amorphous InGaZnO4, Ga atom (bonded to 4 O; 2.87 Å from the defect) at an O vacancy holding one H (charge -1; as H on metal; the missing O was bonded to 2 In and 1 Zn; nearest metals In at 2.0 Å, In at 2.1 Å, Zn at 2.4 Å, Ga at 2.8 Å and Ga at 2.9 Å) | r²SCAN (remark: such values missed their lab check; a learned potential made the glass; metals trap two of the electrons, and in HSE06 such forms are almost never as stable as charge +1; the sign means little, as η is near 1) | C_Q (e²qQ/h) of ⁷¹Ga -8.8 MHz | EFG tensor asymmetry 0.97
a-InGaZnO (In:Ga:Zn = 1:1:2), Ga atom (bonded to 4 O; 3.46 Å from the defect) at an O vacancy (charge +2; the missing O was bonded to 2 In and 2 Zn; nearest metals In at 2.0 Å, Zn at 2.4 Å, In at 2.5 Å, Zn at 3.2 Å and Zn at 3.3 Å) | HSE06 on r²SCAN geometries (remark: such values missed their lab check; a learned potential made the glass; includes a lasting rearrangement of the glass) | C_Q (e²qQ/h) of ⁷¹Ga 31.2 MHz
amorphous Ga2O3, Ga atom (bonded to 4 O at 1.78 to 1.89 Å), defect-free quenched configuration #1 | r²SCAN with semicore states (remark: such values missed their lab check; a learned potential made the glass) | C_Q (e²qQ/h) of ⁷¹Ga -26.3 MHz